| Crystal | System | Method | Remark | Result |
|---|---|---|---|---|
| CHCCC adsorbed on Ru(10-15) | - | rev-vdW-DF2 | - | net Bader charge of the adsorbate -1.09 e; ΔWF on adsorption, 1.35 nm² per adsorbate -0.09 eV; top harmonic vibrational frequency of the adsorbed species 3016 cm⁻¹ |
| splitting of surface-bound CCCC into 2 surface-bound C2 fragments on silicon-terminated Mo3Si(110) | - | r2SCAN+rVV10//rev-vdW-DF2 | not checked against measurements | reaction energy relative to isolated adsorbed species, without coadsorbate interactions -0.14 eV |
| methylated amorphous SiO2 (a model of SiOCH), with 2.8 Si-CH3 and 1.4 OH per nm² | inhibitor layer of FC6H4NH2 (bound by FC6H4NH2 → C6H5NF* + H*, opening a bond of the surface), 1.45 nm² cell | optB88-vdW//r2SCAN+rVV10 | r2SCAN+rVV10 missed its lab check on layers' densities and losses; one patch of a glass that a learned potential made; the slab may have a lower form; this layer may not form | saturation coverage θ_sat (filled until no sites remain or further molecules gain over 0.7 eV less than the first) 3.4 molecules per nm² |
| bare Mo(110) slab | intact adsorbed OH, surface coverage 0.89 nm⁻² | r2SCAN on r2SCAN+rVV10 geometries | - | Φ_(surface+adsorbate) 4.24 eV |
| intermediate in the aqueous cleavage of the Si-O bond of Si(CH3)2-O in the ring Si(CH3)2O(SiH2O)2 (a cluster model of a low-k organosilicate) by F⁻ | 3 further explicit waters, etchant at 1 mol/L, associative path; at this point: adduct | ωB97M-V/SMD//B3LYP-D4 | - | Si–O(leaving group) Wiberg bond index 0.68; IAO partial charge of the central Si 1.67 e; q_IAO(leaving O) -1.00 e; WBI(Si–F, new bond) 0.28 |
| rhombohedral germanium telluride | Ta_Ge | r2SCAN+rVV10 | - | r_min(Ta–Te), charge state q = +3 2.63 angstrom; displacement of Ta from the lattice site in charge state +3 2.73 angstrom; r_min(Ta–Te), charge state q = +2 2.69 angstrom; displacement of Ta from the lattice site in charge state +2 2.76 angstrom; r_min(Ta–Ge), charge state q = +1 2.71 angstrom; displacement of Ta from the lattice site in charge state +1 2.74 angstrom |
| Cu(100), with half a layer of Cl in fourfold hollows (c(2×2)) | surface Cu atom (bonded to 2 Cl and 8 Cu; 1.7 Å below the surface's top heavy atom; one of 16 alike) | RPBE ΔSCF on r2SCAN+rVV10 geometries | - | Cu 2p3/2 core-level binding energy (CLBE, Fermi-level reference, aligned to one measured peak) 932.45 eV; Cu 2p3/2 BE shift from the substrate signal -0.36 eV |
| the gas-phase reaction AlBr3(SMe2) → AlBr3 + Me2S | - | a collision-limit estimate on CCSD(T)//PBE0-D3(BJ) | not checked against measurements | common logarithm of an upper bound on the high-pressure-limit rate constant in s⁻¹ at 200 °C 5.0; common logarithm of an upper bound on the high-pressure-limit rate constant in s⁻¹ at 300 °C 7.3; common logarithm of an upper bound on the high-pressure-limit rate constant in s⁻¹ at 400 °C 9.0 |
| amorphous Al2O3 with 7.2 F per nm² | F atom (bonded to C, and to Al of the surface) of intact adsorbed CHF3, coverage 0.90 per nm² | HSE06 ΔSCF on r2SCAN+rVV10 geometries | its lab check passed, but had no case like this; one small patch, and a learned potential made the glass; the surface is metastable, as it has a lower form | fluorine 1s ionisation energy referred to the adsorbate-free surface's vacuum level after calibration against a single measured line 694.92 eV |
| oxygen vacancy (V_O) in amorphous indium zinc oxide with In:Zn = 1:3 | site-averaged, EF at the CBM, relative to ½O2 | HISS | a learned potential made the glass; not checked against measurements; some of its traps are shallow in r2SCAN, and may ionise in a larger cell | defect formation energy, q = 0 3.90 eV |
| the gas-phase dissociation GeMe3(NHMe)⁺ → GeMe3⁺ + NHMe | - | ωB97M-V//ωB97X-D3(BJ) | not checked against measurements | energy of dissociation at 0 K 2.03 eV |
| decomposition of surface-bound BCl2 to surface-bound BCl and chlorine adatom on Ir(111) | - | harmonic transition-state theory on r2SCAN+rVV10//rev-vdW-DF2 | the same calculation in rev-vdW-DF2 missed its lab check on barriers | log10 of the forward rate coefficient in s⁻¹ at 200 °C 11.9; log10 of the forward rate coefficient in s⁻¹ at 300 °C 12.1; log10 of the forward rate coefficient in s⁻¹ at 400 °C 12.2; log10 of the reverse reaction rate per site in s⁻¹ at unit coverages and 300 °C 4.5 |